Computed values

Crystal, Space group, System, Method, Remark, Formation energy [eV]
Ge2SiN4, I-42d, "neutral vacancy on the germanium sublattice (V_Ge), 28-atom supercell, referenced to the pure elements", PET-OMat-S+D3(BJ) (machine-learned potential), -, 8.22
ordered Ga1.5Al0.5O3, R3, "neutral vacancy on the gallium sublattice (V_Ga) (site 3 of 3), 40-atom supercell, referenced to the pure elements", PBE+D3(BJ), doubtful: it includes the strain energy of another functional's geometry, 9.71
monoclinic LiBO2, -, "neutral vacancy on the lithium sublattice (V_Li), 32-atom supercell, referenced to the pure elements", DFT (PBEsol), -, 5.44
ordered GaSb0.25As0.75, P3m1, "neutral vacancy on the antimony sublattice (V_Sb), 32-atom supercell, referenced to the pure elements", PET-OMat-S (machine-learned potential), -, 1.95
Zn3SSeTe, P3m1, "neutral interstitial sulfur (S_i), 36-atom supercell, referenced to the pure elements", r2SCAN meta-GGA, -, 1.37
IrCu4Al5, P4/m, "neutral vacancy on the copper sublattice (V_Cu), 30-atom supercell, referenced to the pure elements", DFT (PBEsol), -, 0.28
ordered W0.5Mo0.5S2, R3m, "neutral vacancy on the tungsten sublattice (V_W), 24-atom supercell, referenced to the pure elements", DFT-LDA, doubtful: it includes the strain energy of another functional's geometry, 6.64
NiCuAl, P3m1, "neutral nitrogen in an interstitial position (N_i), 27-atom supercell, referenced to the pure elements", optB88-vdW, doubtful: it includes the strain energy of another functional's geometry, 0.50
ordered Cd0.75Zn0.25Te, P3m1, "neutral cadmium on the zinc site (Cd_Zn), 32-atom supercell, referenced to the pure elements", PET-OMat-S (machine-learned potential), -, -0.10
Ti2WMoSi4, Pmm2, "neutral tungsten on the titanium site (W_Ti) (next to 4 Mo, 6 Si and 2 Ti), 32-atom supercell, referenced to the pure elements", DFT (PBE), doubtful: it includes the strain energy of another functional's geometry, 1.23
HfSn2GeO8, Immm, "neutral vacancy on the oxygen sublattice (V_O) (next to 1 Ge and 2 Sn), 24-atom supercell, referenced to the pure elements", DFT (PBEsol), -, 3.99
rutile-type IrO2, -, "neutral boron in an interstitial position (B_i), supercell of 24 atoms, under iridium-rich conditions", PET-OMat-S (machine-learned potential), -, -0.03